DFT results

HSE06 hybrid DFT run on beta-Ga₂O₃, biaxial ε∥ = +1.5%, (010) plane finished: calculated Eg (direct) = 4.022 eV, strain energy Es = 5.454 meV atom⁻¹, mean biaxial stress (tension positive) = 5.438 GPa [measured: unstrained Ga2O3 (β, C2/m): smallest direct gap = 4.9 eV (ARPES)]
r2SCAN meta-GGA run on intermetallic VPd₇ (I4/mmm) finished: unit cell dimension a = 3.906 Å, lattice constant c = 15.33 Å, density = 11.31 g/cc, average nearest-neighbor distance = 2.693 Å, shortest V–neighbor distance in the first coordination shell = 2.670 Å, maximum first-shell bond length around vanadium = 2.762 Å
r2SCAN meta-GGA run on Ba2LaZrO6 (C2/m), -0.8% uniaxial strain along [010] (remark: without LO-TO splitting) finished: highest-frequency Γ mode without LO–TO splitting = 682 cm⁻¹
PET-MAD-S 1.6 (machine-learned potential) run on Na2SnF6 (P-31m) finished: mean atomic volume = 13.4 Å^3/atom